Calculated properties

Task: estimate the r²SCAN result for nitrogen substituting for oxygen near the interface of amorphous HfO₂ on amorphous SiO₂ (at a depth of 0.7 Å in amorphous HfO₂ from interface 1, with 1 Hf and 1 Si nearest neighbors) (remark: one site in one model; shallow levels aren't counted).
Answer: stable charge with the Fermi level at the VBM of amorphous HfO2 2 e and stable charge with the Fermi level at the CBM of amorphous HfO2 -1 e